formula, symmetry, functional, remark, mixing energy relative to CaBiO2I and CaBiO2Br in the Cmcm structure [meV per atom]
Ca4Bi4O8IBr3, Cm, HSE06 hybrid DFT, doubtful: it includes the strain energy of another functional's geometry, 2.657